DFT results

platinum dialuminide [Fm-3m], cubic fluorite phase, isotropic in-plane tensile strain in (111), stress-free along the normal
functional: r2SCAN
remark: past the first instability in r2SCAN
true stress averaged over the two in-plane directions at ε_biax = 8%: 15.1 GPa
true stress averaged over the two in-plane directions at ε_biax = 10%: 18.1 GPa
true stress averaged over the two in-plane directions at ε_biax = 12%: 20.5 GPa
true stress averaged over the two in-plane directions at ε_biax = 14%: 22.4 GPa
true stress averaged over the two in-plane directions at ε_biax = 16%: 23.7 GPa
true stress averaged over the two in-plane directions at ε_biax = 18%: 24.4 GPa

individual Ga adatom on the Ru(0001) slab with all fcc sites occupied by H atoms
functional: r²SCAN+rVV10
remark: this method missed its lab check on barriers
minimum activation energy for surface diffusion by hopping: 0.092 eV

the gas-phase ligand exchange Ta(CH3)3Cl2 + GeH4 → TaH(CH3)3Cl + GeH3Cl
functional: PW6B95-D3(BJ)//ωB97X-D3(BJ)
remark: not checked against measurements
activation enthalpy ΔH‡ at 298 K for the singlet pathway from isolated reactants: 124.1 kJ/mol

a single Co adatom at a B step (with a triangular microfacet) of Pd(111)
functional: r²SCAN+rVV10
remark: this method missed its lab check on metal adatoms; the adatom is metastable, as it's lower once it enters or rearranges the surface; the slab's magnetism may be an artefact
atomic adsorption energy at the ascending step edge, relative to the free atom (negative if bound): -4.522 eV

amorphous indium gallium oxide with an atomic In:Ga ratio of 3:1, In atom (bonded to 5 O; 2.52 Å from the defect) at interstitial H (charge -1; as a hydroxyl; nearest metals In at 2.5 Å, In at 2.5 Å, In at 2.8 Å, In at 3.0 Å and In at 3.3 Å)
functional: r2SCAN
remark: such values missed their lab check, which had only other elements; a learned potential made the glass; it may ionize in a larger cell; metals trap two of the electrons, and in HSE06 such forms are almost never as stable as charge +1; includes a lasting rearrangement of the glass
nuclear quadrupole interaction constant C_Q(¹¹⁵In): 181 MHz
η_Q: 0.79

amorphous indium zinc oxide with an atomic In:Zn ratio of 5:1, In atom (bonded to 6 O at 2.03 to 2.48 Å), melt-quench model no. 5, without defects
functional: r2SCAN
remark: such values missed their lab check, which had only other elements; a learned potential made the glass
nuclear quadrupole interaction constant C_Q(¹¹⁵In): -332 MHz
η_Q: 0.71

Ge,Sn-codoped polar orthorhombic ZrO2 (Pca2₁) with 3.12% Ge and 3.12% Sn on the cation sites, σ = 0, single SQS configuration, Zr30GeSnO64
functional: HSE06
remark: not checked against measurements
lattice parameter a: 5.296 Å
unit-cell dimension along the b axis: 5.045 Å
lattice constant c: 5.078 Å

amorphous SiO2 surface at a coverage of 4.1 OH per nm², N atom (in C11H24N3Zr; bonded to H, 2 C and Zr; donating an H bond to O) of reacted ZrCp(NMe2)3 (turned into C11H24N3Zr (with H from the slab, on O)), areal coverage of 0.69 per square nanometer
functional: HSE06 ΔSCF on r²SCAN+rVV10 geometries
remark: not checked against measurements; one small patch, and a learned potential made the glass; the surface is metastable, as it has a lower form; other products may be lower
N 1s core-level shift (CLS) vs. gas-phase CpZr(NMe2)3 N bonded to 2 C and Zr, mean of 3 alike atoms: 2.05 eV

clean Ir(111), C atom (in C8H20N2Si; bonded to 3 H and C; one of 6 alike) of reacted SiH2(NHtBu)2 (split into C8H20N2Si (on Ir) and 2 × H (on Ir)), areal coverage of 0.63 per square nanometer
functional: r²SCAN ΔSCF on r²SCAN+rVV10 geometries
remark: not checked against measurements; other products may be lower
initial-state part of the C 1s shift (relative to C bonded to 3 H and C in gaseous SiH2(NHtBu)2, after adding the adsorbate-free surface's work function): 1.32 eV

a-InGaZnO (In:Ga:Zn = 2:1:3), Zn atom (neighbours O at 1.96, 2.11, 2.15, 2.18 and 2.18 Å; nearest metal Ga at 2.84 Å; 2.64 Å from the defect) at interstitial H (charge +1; as a hydroxyl; nearest metals Zn at 2.4 Å, Ga at 2.4 Å, In at 2.4 Å, Zn at 2.6 Å and In at 2.7 Å)
functional: r2SCAN
remark: not checked against measurements; a learned potential made the glass; includes a lasting rearrangement of the glass; without the cell's charged background, about 0.2 eV higher per unit of positive charge; with the core hole its sign may differ
Zn 1s BE shift (initial state only) vs. mean Zn BE of the defect-free film: 0.26 eV
defect-induced initial-state shift in the Zn 1s binding energy of the same atom: 0.50 eV

clean (001)-oriented slab of monoclinic HfO2, etch step *HfCl2 + HCl(g) → *HfCl2-Cl + H (on 1 O), where Cl is shared with Hf (HCl splitting its H-Cl bond; once the site has reacted with 2 HCl), 1.06 nm^2 surface supercell
functional: r²SCAN+rVV10
remark: not checked against measurements; no saddle was found; the surface is metastable, as it has a lower form
activation energy referenced to the starting configuration of the path: 0.00 eV

ferroelectric LiTaO3 [R3c], interstitial Cl
functional: r²SCAN with HSE06 band edges
remark: a lower state may be missing; the guest may have taken a host atom's site; the host's gap is unsure
trap level E_t − E_v (+3/+1): 1.86 eV
trap depth E_c − E_t (+3/+1): 3.57 eV

gas-phase ion-pair formation e⁻ + AsMe2(tBu) → AsMe(tBu)⁺ + CH3⁻ + e⁻
functional: PBE0-D3(BJ)//ωB97X-D3(BJ)
remark: not checked against measurements
thermodynamic threshold energy at 0 K: 10.03 eV

zirconium trialuminide [I4/mmm], (V_Zr + F_i) complex, tetragonal D0₂₃ phase, Pearson symbol tI16
functional: r²SCAN + defect scattering theory
remark: not checked against measurements
average residual resistivity per at.% over crystal directions, dilute limit: 61.5 μΩ cm per at.%
residual resistivity increase per at.% of defects along [100], dilute limit: 46.0 μΩ cm per at.%
dilute-limit defect resistivity per at.% for current along c: 92.6 μΩ cm per at.%

bixbyite diindium trioxide [Ia-3], (Zn_In + Si_In) complex, charge 0, on the In site with 6 O at 2.13 to 2.23 Å, atom: Si with 4 O at 1.65 to 1.70 Å, part of the defect
functional: r²SCAN ΔSCF
remark: such values missed their lab check; the frozen core may make Si's shifts 10 to 20% too large
Si 2p core-level shift with respect to Si_In in the +1 charge state: -0.87 eV
Si 2p BE shift due to initial-state effects, relative to the Si-on-In defect at q = +1: -1.19 eV
final-state contribution to the Si 2p core-level shift relative to Si on the In site in charge state +1: 0.32 eV

NO adsorbed on a free monolayer of WSe2, coverage 0.66 per nm², intact
functional: r²SCAN+rVV10
shortest adsorbate-surface N(ads)···Se(surf) contact (non-bonded): 3.20 Å
largest Δd(N-O) on adsorption: 0.002 Å

SiCl4* on CsCl-structured RuSi(110), Ru/Si-terminated, precovered with 6.2 Cl nm⁻², cell cross-section 0.97 nm^2
functional: rev-vdW-DF2
q_ads (Bader): 0.00 e
adsorption-induced work function change: -0.02 eV
maximum harmonic vibrational wavenumber of the adsorbate: 594 cm^-1

monoclinic gallium sesquioxide, (Si_Ga + Ca_Ga) complex, charge +1, spin 1/2, on the Ga site with 4 O at a mean 1.84 Å and the Ga site with 6 O at a mean 2.00 Å, about C1 symmetry, nucleus: Ga with 4 O at 1.81 to 1.91 Å, 1.91 Å from the atom with the most spin
functional: HSE06
remark: the isotropic part lacks core polarization
⁶⁹Ga isotropic hyperfine coupling: -74.2 MHz
anisotropic part (A∥ − a_iso)/2 of the ⁶⁹Ga hyperfine interaction: 1.85 MHz

β-Ga2O3 (C2/m) with Se on 4.17% of the Ga sites (1.6×10²¹ cm⁻³), periodic array of neutral dopants, site beside 4 O, at the undoped r2SCAN lattice, site symmetry m, no spin-orbit coupling
functional: TASK on r²SCAN geometries
remark: not checked against measurements; another form is close in energy, and other methods may prefer it; other states lie between the host-like edges
computed HOMO–LUMO gap of the doped supercell over the sampled k-points: 1.291 eV

clean (110) surface of InAs, reaction Sb (adatom) + As (top layer) → Sb (top layer) + As (adatom) (an adatom's exchange into the top layer), periodic surface cell, 1.57 nm²
functional: HSE06-D3(BJ)//r²SCAN+rVV10
remark: not checked against measurements
ΔE‡: 0.79 eV
activation energy of the reverse reaction starting from an intermediate: 0.54 eV

monoclinic ZrO2 [P21/c], C on O's site next to Si on Zr's site, charge +3, at a 3-fold site of O, C1 symmetry, atom: the defect's C, with 2 O, 1 Si and 1 Zr as neighbours
functional: r2SCAN
maximum eigenvalue of the atom's 3×3 on-site Hessian block (all other atoms frozen): 49.1 eV/Å²
on-site force constant along the intermediate principal axis (all other atoms fixed): 36.8 eV/Å²
on-site force constant along the softest direction (all other atoms fixed): 14.2 eV/Å²

supported Ni_5 cluster on bare RuO2(110), lowest-energy isomer identified, without surface reaction
functional: r²SCAN+rVV10
remark: this method missed its lab check; the slab's magnetism may be an artefact
E_b = [n E_adatom/slab − E_cluster/slab − (n − 1) E_slab]/n: 0.64 eV
adatom detachment energy (one atom, final state an isolated adatom): 0.85 eV
formation energy per atom with respect to bulk metal: 0.84 eV
E_b = (E_slab + n E_atom − E_cluster/slab)/n: 4.01 eV

interfacial diffusion of F along the N-terminated Ir(111)–TiN(111) coincidence boundary, 16:13 heterointerface supercell, azimuthal angle 13.9°, misfit strain of 0.8% and 0.8% accommodated in TiN
functional: PBEsol
remark: the same calculation in r2SCAN missed its lab check; an idealized interface
sum of migration energy along [-101] and any defect formation energy: 1.93 eV
sum of migration energy along [1-21] and any defect formation energy: 1.93 eV
activation energy in the easiest direction minus the bulk value: -1.34 eV
Q_gb,min − Q_bulk + E_seg: -4.74 eV

H-loss step SiH3N(C(CH3)(NCH3))(CH3)* → SiH2N(C(CH3)(NCH3))(CH3)* + H* on the mixed Sc/Si-terminated ScSi(010) slab (axes c < a < b)
functional: harmonic transition-state theory on r²SCAN+rVV10//rev-vdW-DF2
remark: the same calculation in rev-vdW-DF2 missed its lab check on barriers; it probably has a faster way to split
log10(k_f/s⁻¹) at 200 °C: 10.0
log10(k_f/s⁻¹) at 300 °C: 10.6
log10(k_f/s⁻¹) at 400 °C: 11.1
log10 of the backward rate constant in site⁻¹ s⁻¹ at 300 °C and unit coverages: 8.1
log10 of the reaction probability per incident gas molecule at 300 °C: 0.0